DFT results

We ran RPBE on Si diffusion in bulk W (remark: the same calculation in r2SCAN missed its lab check) and found that its Q (formation + migration) is 4.69 eV.
When migration of Ga along a Σ3 [1-10](111) symmetric tilt grain boundary in fcc-Cu is calculated with RPBE (remark: the same calculation in r2SCAN missed its lab check), the diffusion activation energy along [1-10], including any defect formation is 1.58 eV, the diffusion activation energy along [11-2], including any defect formation is 1.58 eV, the activation energy in the easiest direction minus the bulk value is -0.03 eV and the difference between grain-boundary and bulk activation energies plus segregation energy (lowest-barrier direction) is -0.02 eV.
When Ti transport along the Σ9 (114)[1-10] symmetric tilt GB in bcc Mo is calculated with DFT (r2SCAN) (remark: this method missed its lab check), the diffusion activation energy along [1-10], including any defect formation is 2.70 eV, the diffusion activation energy along [22-1], including any defect formation is 3.06 eV, the activation energy in the easiest direction minus the bulk value is -1.86 eV and the difference between grain-boundary and bulk activation energies plus segregation energy (lowest-barrier direction) is -2.12 eV.
When Ga grain-boundary diffusion in the Σ = 11 (113)[1-10] symmetric tilt GB of FCC Ir is calculated with DFT (r2SCAN) (remark: this method missed its lab check), the diffusion activation energy along [1-10], including any defect formation is 2.65 eV, the diffusion activation energy along [33-2], including any defect formation is 3.72 eV, the activation energy in the easiest direction minus the bulk value is -1.30 eV and the difference between grain-boundary and bulk activation energies plus segregation energy (lowest-barrier direction) is -1.65 eV.
We ran RPBE on S transport along the Σ9 (114) symmetric [1-10]-tilt grain boundary in face-centered cubic Rh (remark: the same calculation in r2SCAN missed its lab check) and found that its diffusion activation energy along [1-10], including any defect formation is 0.92 eV, its diffusion activation energy along [22-1], including any defect formation is 2.01 eV, its activation energy in the easiest direction minus the bulk value is -1.15 eV and its difference between grain-boundary and bulk activation energies plus segregation energy (lowest-barrier direction) is -2.02 eV.